{"formula": "ZnInGaO4", "sg": "R3m", "case": "Na on Ga's site, ordered model, charge -2", "xc": "r2SCAN", "off-center displacement of Na [Å]": 0.08}
{"formula": "3C-SiC", "sg": "F-43m", "case": "Na on C's site, charge +3, Na relaxed off the site", "xc": "r2SCAN", "off-center displacement of Na [Å]": 1.00}